Computed values

compound  symmetry  system  functional  E_vac − E_VBM [eV]
LiSrBO3(010)  P2_1/c, #14  top layer O, then Li, from the bulk band edges  DFT (r2SCAN)  5.7
Y2IrO6(011)  P2_1/c, #14  top layer O, then Y, O and O, from the bulk band edges  hybrid DFT (HSE06)  6.2
NaMnF4(001)  P2_1/c, #14  top layer F, then F and NaMn, from the bulk band edges  hybrid DFT (HSE06)  8.2
Hg3ZrS2Cl6(100)  P2_1/c, #14  top layer SCl, then 3 Hg, from the bulk band edges  r²SCAN+rVV10  7.3